Crystal & System & Theory & Mean F–Zr anchoring bond length, pre-kick [angstrom] & Bader effective charge of the struck fluorine atom before momentum transfer [e] & Average Bader charge on the bonded Zr neighbours prior to recoil [e] \\
\hline
fluorinated monoclinic ZrO2(-111), with 18.0 F per nm² & recoil ejection of F from the surface, kick along the outward normal to the F atom, which has 2 F-Zr bonds to the surface and lies 0.86 Å below the highest atom, 1.33 nm² cell at 0 K & r2SCAN & 2.19 & -0.72 & 2.74 \\